mTASK gives a thin film exposing the (001) face of PbLiCsSe2 (about 10 Å thick, orientation given in the ordered crystal's axes, with potassium in place of the outermost cesium) an ionisation energy of 4.01 eV.

BEEF-vdW gives Cu6Ni4Rh3Co [Pm, no. 6] a computed Eg of 0.00 eV.

r²SCAN+D3(BJ) gives the neutral C vacancy (5-fold site) in NaCsC2 [Pbcm, no. 57] (periodic cell with 32 atoms) (remark: doubtful: differences from other cells or methods may come from unequal k-meshes, smearings or other settings) a highest spin magnetic moment among all atomic sites of 1.454 Bohr magnetons.

PBEsol+D3 gives Si at the Al position (site 3 of 6) in Al3GaN3P [Cm, no. 8] (1 out of 12) (remark: doubtful: it includes the strain energy of another functional's geometry) a substitution energy of 1.88 eV.

r²SCAN+rVV10 predicts that Pb substituting for Al (site 5 of 5) in Ag3Al5 [P4mm] (1 in 20) has a N(E) within ~0.4 eV of EF of 0.311 states/eV per atom.

r2SCAN gives Al at the Ga position in Ga2Os [Fddd, no. 70] (1 out of 24) a unit-cell edge length a of 4.715 Å, a lattice constant b of 8.245 Å, a lattice parameter c of 8.713 Å, a mean dopant-site bond length (CN = 10) of 2.660 Å and an atomic volume change ΔΩ/Ω0 of -0.123 %.

r2SCAN predicts that BiPt2SbAs2 [P21, no. 4] has a volume per atom of 21.1 A^3/atom.

PBEsol predicts that a neutral O interstitial in AlGa3NAs3 [Pmm2, no. 25] (32-atom cell, chemical potentials of the pure elements) has a formation enthalpy of -2.22 eV.

PBEsol predicts that a (100)-oriented PdLaSi surface [I41md, no. 109] (thickness t = 8.5 Å) has a N(E) within ~0.2 eV of EF of 0.646 states/eV per atom.

r2SCAN gives a (10-10)-oriented MoHfSi surface [P-62m, no. 189] (thickness t = 12.1 Å) a N(E) within ~0.2 eV of EF of 0.726 states/eV per atom.

SevenNet-l3i5 (machine-learned potential) predicts that V substituting for Zr in a sheet of Hf2ZrS4Se2 (1 in 4) has a substitution energy of 2.49 eV.

r2SCAN predicts that a neutral Ir vacancy in V2IrC [P63/mmc] (32-atom cell, from the pure elements) has a formation enthalpy of 3.29 eV.